## monoclinic HfO2 in P21/c, S on O's site next to Sn on Hf's site, charge -1, spin 1/2, on the O site with 3 Hf at a mean 2.08 Å, about C1 symmetry, nucleus: Hf with 7 O at 2.06 to 2.20 Å, 3.88 Å from the atom with the most spin
DD-PBE0 on HSE06 geometries results
remark: this charge is never the stable one; the isotropic part lacks core polarization
isotropic hyperfine coupling constant of ¹⁷⁷Hf: 11.9 MHz
¹⁷⁷Hf anisotropic hyperfine parameter b (A∥ = a + 2b): 0.99 MHz

## a single Hf adatom at a close-packed step of V(110)
transition-state theory on RPBE with PBEsol's prefactor results
remark: the same calculation in r2SCAN+rVV10 missed its lab check on barriers
ledge-diffusion hop rate per path along the step bottom at 25 °C: 1.2e+08 s⁻¹
ledge-diffusion hop rate per path along the step bottom at 100 °C: 8e+08 s⁻¹
ledge-diffusion hop rate per path along the step bottom at 250 °C: 7.2e+09 s⁻¹
ledge-diffusion hop rate per path along the step bottom at 400 °C: 2.4e+10 s⁻¹

## Ru on Te's site in free-standing monolayer 2H-MoTe2
dielectric-dependent range-separated hybrid r²SCAN results
remark: such values missed their lab check
(0/+) donor level above the valence band: 0.32 eV
(0/+) donor level below the conduction band: 1.59 eV
ε(+1/0) vs. vacuum: -5.08 eV
(-/0) acceptor level above the valence band: 1.17 eV
(-/0) acceptor level below the conduction band: 0.73 eV
ε(0/-1) vs. vacuum: -4.23 eV

## surface reaction HCOOH* → CHOH* + O* over Ru(10-15) at a Me-amd coverage of 2.4 per nm², 1.69 nm² cell, Me-amd: N,N'-dimethylacetamidinate
rev-vdW-DF2 results
remark: this method missed its lab check on clean surfaces' barriers; the clean surface was searched harder than the layer; the clean surface's cell may differ in width
change in apparent activation energy relative to the clean surface, both measured from the gas phase: 0.37 eV